{"compound": "Au12AgIn3", "space_group": "Amm2", "system": "neutral Au vacancy (site 2 of 6), 32-atom cell", "method": "vdW-DF3-opt2", "D(E) averaged from about 0.4 eV below to about 0.4 eV above EF [states/eV per atom]": 0.316}
{"compound": "SrCa₂Cu₉", "space_group": "C2/m, No. 12", "method": "DFT (r2SCAN)", "D(E) averaged from about 0.4 eV below to about 0.4 eV above EF [states/eV per atom]": 0.419}
{"compound": "Ca₄MgAg", "space_group": "P4/mmm, No. 123", "system": "Au_{Ag}, 1 in 4", "method": "hybrid DFT (HSE06)", "D(E) averaged from about 0.4 eV below to about 0.4 eV above EF [states/eV per atom]": 0.732}
{"compound": "Hf₄Zr₄C₇N", "space_group": "Cm, No. 8", "method": "BEEF-vdW", "D(E) averaged from about 0.4 eV below to about 0.4 eV above EF [states/eV per atom]": 0.168}
{"compound": "silicon carbide", "space_group": "C2, No. 5", "system": "Ge_{Si} (site 2 of 3), 1 in 15", "method": "r2SCAN+D3(BJ)", "remark": "doubtful: the cells may differ in a second way, such as a distortion that only some of them made, so their differences needn't come from the stated change", "D(E) averaged from about 0.4 eV below to about 0.4 eV above EF [states/eV per atom]": 0.149}
{"compound": "La₄Ni₃Pb₄", "space_group": "R3, No. 146", "system": "K_{La} (7-fold site), 1 in 12", "method": "r2SCAN+SOC", "D(E) averaged from about 0.4 eV below to about 0.4 eV above EF [states/eV per atom]": 0.644}
{"compound": "MAX-phase Ti₂GaN", "method": "GAM", "D(E) averaged from about 0.4 eV below to about 0.4 eV above EF [states/eV per atom]": 0.437}
{"compound": "Ti6MoCo5", "space_group": "C2/m", "method": "hybrid DFT (HSE06)", "remark": "doubtful: the cells may be in different spin or electronic states, so their differences needn't come from the stated change", "D(E) averaged from about 0.4 eV below to about 0.4 eV above EF [states/eV per atom]": 0.627}
{"compound": "famatinite Cu₃SbS₄", "space_group": "I4̄2m, No. 121", "system": "Pb_{Cu} (site 2 of 2), 1 in 12", "method": "r2SCAN+SOC", "D(E) averaged from about 0.4 eV below to about 0.4 eV above EF [states/eV per atom]": 0.315}
{"compound": "HfTiN", "space_group": "P3m1, No. 156", "system": "Tiᵢ (q = 0), 27-atom cell", "method": "DFT (LDA)", "D(E) averaged from about 0.4 eV below to about 0.4 eV above EF [states/eV per atom]": 0.596}
{"compound": "ordered Ge₁.₅Si₂.₅C₃", "space_group": "Cm, No. 8", "method": "TPSS", "D(E) averaged from about 0.4 eV below to about 0.4 eV above EF [states/eV per atom]": 0.116}
{"compound": "Zr2Ni2Si3", "space_group": "P21/m", "method": "DFT (LDA)", "D(E) averaged from about 0.4 eV below to about 0.4 eV above EF [states/eV per atom]": 0.471}
{"compound": "LaY₅As₅P", "space_group": "Cm, No. 8", "method": "WC", "D(E) averaged from about 0.4 eV below to about 0.4 eV above EF [states/eV per atom]": 0.134}
{"compound": "TiNbGaC", "space_group": "P6̄m2, No. 187", "system": "Si_{C}, 25% Si", "method": "N12", "D(E) averaged from about 0.4 eV below to about 0.4 eV above EF [states/eV per atom]": 0.492}
{"compound": "Mg₁₄CuAl", "space_group": "P6̄m2, No. 187", "system": "Cuᵢ (q = 0), 48-atom cell", "method": "hybrid DFT (HSE06)", "remark": "doubtful", "D(E) averaged from about 0.4 eV below to about 0.4 eV above EF [states/eV per atom]": 0.290}
{"compound": "BaPdSbO6", "space_group": "P312", "method": "TM", "D(E) averaged from about 0.4 eV below to about 0.4 eV above EF [states/eV per atom]": 0.617}
{"compound": "AlB2-type scandium diboride", "space_group": "P6/mmm, No. 191", "system": "K_{Sc}, 1 in 8", "method": "vdW-DF3-opt1", "D(E) averaged from about 0.4 eV below to about 0.4 eV above EF [states/eV per atom]": 0.312}
{"compound": "ordered Ba₀.₅Sr₀.₅Ge", "space_group": "Pmc2₁, No. 26", "system": "V_{Ba} (q = 0), 32-atom cell", "method": "DFT-PBEsol", "D(E) averaged from about 0.4 eV below to about 0.4 eV above EF [states/eV per atom]": 0.423}
{"compound": "La₂IrPt₃Si₄", "space_group": "P4̄m2, No. 115", "method": "hybrid DFT (HSE06)", "D(E) averaged from about 0.4 eV below to about 0.4 eV above EF [states/eV per atom]": 0.374}
{"compound": "Ti₂MoRh₉", "space_group": "P4/mmm, No. 123", "system": "V_{Rh} (q = 0) (site 3 of 4), 48-atom cell", "method": "r2SCAN+SOC", "D(E) averaged from about 0.4 eV below to about 0.4 eV above EF [states/eV per atom]": 0.715}
{"compound": "ZrCu₄Zn", "space_group": "F4̄3m, No. 216", "system": "V_{Zr} (q = 0), 24-atom cell", "method": "HSE03", "D(E) averaged from about 0.4 eV below to about 0.4 eV above EF [states/eV per atom]": 0.389}
{"compound": "Hf₄TaSe₁₀", "space_group": "P1̄, No. 2", "system": "La_{Hf} (site 1 of 2), 1 in 8", "method": "SCAN+rVV10", "D(E) averaged from about 0.4 eV below to about 0.4 eV above EF [states/eV per atom]": 0.221}
{"compound": "TaV₃Ir₂Co₄", "space_group": "Amm2, No. 38", "method": "DFT-PBEsol", "D(E) averaged from about 0.4 eV below to about 0.4 eV above EF [states/eV per atom]": 0.954, "enthalpy of mixing ΔH_mix from the P4/mbm end members Ta₂IrCo₂ and V₂IrCo₂ [meV/atom]": 21.95}
{"compound": "ThPtAl", "space_group": "P31m, No. 157", "system": "V_{Pt} (q = 0) (6-fold site), 54-atom cell", "method": "MS-PBEl", "D(E) averaged from about 0.4 eV below to about 0.4 eV above EF [states/eV per atom]": 0.579}